1. vapor-phase elimination of atomic Cl from PdCl2 to give PdCl: CCSD(T)//ωB97X-D3(BJ) (remark: not checked against measurements) 0 K bond dissociation energy 2.19 eV
2. gas-phase dissociation dmp → (CH3)2NCH2CH2 + CH2, parent molecule: 3-dimethylaminopropyl radical: ωB97M-V//ωB97X-D3(BJ) (remark: not checked against measurements) 0 K bond dissociation energy 4.22 eV
3. dissociation of gaseous ReH into Re and H atoms: PBE0-D3(BJ)//ωB97X-D3(BJ) (remark: not checked against measurements) 0 K bond dissociation energy 2.17 eV
4. gas-phase dissociation AgCl(CNMe) → AgCl + CNMe, CNMe: methyl isocyanide: PBE0-D3(BJ)//ωB97X-D3(BJ) (remark: not checked against measurements) 0 K bond dissociation energy 1.71 eV
5. vapor-phase elimination of atomic Cl from MoOCl4 to give MoOCl3: ωB97M-V//ωB97X-D3(BJ) (remark: not checked against measurements) 0 K bond dissociation energy 1.83 eV
6. gas-phase dissociation TiF(NMe2) → Ti(NMe2) + F: PBE0-D3(BJ)//ωB97X-D3(BJ) (remark: not checked against measurements; a ground state's spin is unsure) 0 K bond dissociation energy 6.37 eV
7. vapor-phase elimination of atomic F from WF3(NH2) to give WF2(NH2): CCSD(T)//ωB97X-D3(BJ) (remark: not checked against measurements; a ground state's spin is unsure) 0 K bond dissociation energy 5.23 eV
8. vapor-phase elimination of atomic I from SiCl3I to give SiCl3: B2GP-PLYP-D3(BJ)//ωB97X-D3(BJ) (remark: not checked against measurements) 0 K bond dissociation energy 3.07 eV